Simulation summary

compound; functional; shortest adsorbate-to-substrate N–Al bond distance [Å]; shortest adsorbate-to-substrate N–Cu bond distance [Å]; intra-adsorbate N–H bond length [Å]
NH2 adsorbed on Al/Cu-terminated θ-CuAl2(101); rev-vdW-DF2; 1.88; 2.08; 1.02